Computed values

Crystal & Symmetry & measured & Method & Result \\
\hline
lanthanum orthoborate & Pnma & LaBO3 (high-temperature monoclinic, P21/m): density 5.06 g/cm³ (directly measured density) & r2SCAN+rVV10 & density 5.37 g/cm³; energy above competing phases -64 meV/atom; cohesive energy 7.21 eV/atom \\
NiKAs & Pnma & - & r2SCAN meta-GGA & density 3.80 g/cm³; energy above competing phases 9 meV/atom; cohesive energy 3.23 eV/atom; states at Fermi level 0.48 per eV per atom \\
Ca2MgO2Cl2 & I4/mmm & - & r2SCAN+rVV10 & density 3.08 g/cm³; energy above competing phases 74 meV/atom; cohesive energy 5.03 eV/atom \\
BiBa$_3$O & Pm$\bar{3}$m & - & DFT (PBE) & density 6.46 g/cm³; energy above competing phases 38 meV/atom; cohesive energy 3.75 eV/atom; states at Fermi level 0.59 per eV per atom \\